Calculated properties

| crystal | symmetry | system | theory | remark | result |
|---|---|---|---|---|---|
| clean monoclinic HfO2(001) surface | - | surface Hf atom (bonded to 5 O and H; 0.9 Å below the adsorbate-free surface's top heavy atom) beside intact adsorbed GeH4, coverage 0.95 × 10¹⁴ cm⁻² | r2SCAN on r2SCAN+rVV10 geometries | the surface is metastable, as it has a lower form; at best metastable, as a reacted form is lower | Bader charge on Hf in the ground state 2.57 e; QTAIM charge of Hf in the presence of the core hole, including the hole's charge 2.69 e |
| a free-standing (110) film of 4 cation layers cut from rutile (P42/mnm) GeO2 | - | 2×1 cell, with 1 × (O replaced by 2 Cl) on each face per 36 Å² cell | r2SCAN+rVV10 | not checked against measurements | surface stress σs parallel to the 5.75 Å side of the cell (+ tensile, − compressive) 0.71 N/m; surface stress ⊥ 5.75 Å cell edge (+ tensile, − compressive) -1.21 N/m; surface shear stress magnitude along the 5.75 Å cell vector 0.00 N/m |
| Ni-Al compound Ni2Al3 | P-3m1, #164 | Mg diffusion via vacancies, substitutional on the Al site, paired with V_Al | optB86b-vdW on r2SCAN geometries | not checked against measurements; the host rearranges differently round the pair and the lone vacancy; in the lowest pair an atom of Ni has filled the Al vacancy and left its own site empty | solute–vacancy binding enthalpy at 0 K (positive when the pair is bound) 0.31 eV |
| amorphous gallium-zinc oxide (1:5 Ga:Zn) | - | O atom (bonded to 4 Zn; 3.00 Å from the defect) at interstitial H (charge -1; as H on metal; nearest metals Zn at 1.7 Å, Zn at 1.8 Å, Zn at 2.8 Å, Zn at 3.3 Å and Zn at 3.4 Å) | r2SCAN | such values missed their lab check; a learned potential made the glass; usually not the lowest form at this charge | ¹⁷O NMR quadrupolar coupling parameter C_Q 2.57 MHz; electric field gradient asymmetry parameter 0.84 |